DFT results

Crystal; System; Functional; Remark; Enthalpy at 298 K with respect to the infinitely separated reactants [kJ mol⁻¹]
intermediate of the gas-phase silylation Rh(acac)(cod) + SiH2Cl2 → Rh(SiHCl2)(cod) + Hacac; "singlet, whose only reacting bonds are the old Rh-O and the new Rh-Si; Hacac: acetylacetone (enol), acac: acetylacetonate, cod: 1,5-cyclooctadiene"; r²SCAN-D4//ωB97X-D3(BJ); not checked against measurements; -27.3